Simulation summary

When an InSb$_{3}$Se$_{6}$(010) slab in P2$_{1}$/m (4.1 Å film) is calculated with HSE06 hybrid DFT, the conduction band minimum below the vacuum level is 3.62 eV.
When an AlInPAs(100) slab in Pmn2$_{1}$ (8.2 Å film) is calculated with HSE06@PBE, the conduction band minimum below the vacuum level is 3.73 eV.
We ran HISS on a sheet of Cu2SnCl6 in R3 (4 layers) (remark: doubtful) and found that its conduction band minimum below the vacuum level is 4.53 eV.
We ran vdW-DF2 on a FeNaO$_{6}$I(11$\bar{2}$0) slab in P312 (10.0 Å film) (remark: doubtful) and found that its conduction band minimum below the vacuum level is 6.82 eV.
We ran DFT-LDA on a sheet of WO2Cl2 in Cc (1 layer) and found that its conduction band minimum below the vacuum level is 5.90 eV.
We ran sX-LDA on the (11-20) surface of Na2ZrTeO6 in R-3 (8.3 Å film) and found that its conduction band minimum below the vacuum level is 4.33 eV.
We ran DFT (PBEsol) on the (11-20) surface of Mg3N2 in R-3c (5.4 Å film) and found that its conduction band minimum below the vacuum level is 2.70 eV.
We ran DFT (PBEsol) on a SnCdGe$_{2}$O$_{6}$(001) slab in C2/c (7.9 Å film) and found that its conduction band minimum below the vacuum level is 3.92 eV.
When a Zn$_{2}$CdMg$_{2}$Se$_{5}$(100) slab in I$\bar{4}$m2 (8.2 Å film) is calculated with r2SCAN meta-GGA, the conduction band minimum below the vacuum level is 3.67 eV.
We ran DFT (PBEsol) on an Al$_{2}$Ga$_{2}$P$_{3}$As(11$\bar{2}$0) slab in P3m1 (5.8 Å film) and found that its conduction band minimum below the vacuum level is 4.61 eV.
When an AlInCu$_{2}$Se$_{4}$(100) slab in I$\bar{4}$2m (14.2 Å film) is calculated with r2SCAN meta-GGA, the conduction band minimum below the vacuum level is 4.24 eV.
We ran HSE06 hybrid DFT on the (010) surface of Li2S in Pnma (9.4 Å film) and found that its conduction band minimum below the vacuum level is 1.58 eV.
We ran r2SCAN+rVV10 on the (010) surface of Li2O in Pnma (4.6 Å film) and found that its conduction band minimum below the vacuum level is 1.21 eV.
We ran r2SCAN meta-GGA on a PdAs$_{2}$O$_{6}$(11$\bar{2}$0) slab in P$\bar{3}$1m (4.9 Å film) and found that its conduction band minimum below the vacuum level is 5.66 eV.
When the (10-10) surface of BaPdO3 in P63mc (19.6 Å film) is calculated with DFT-LDA, the conduction band minimum below the vacuum level is 2.27 eV.
When a perovskite YLaO$_{3}$(001) slab (8.8 Å film) is calculated with DFT (PBEsol), the conduction band minimum below the vacuum level is 1.92 eV.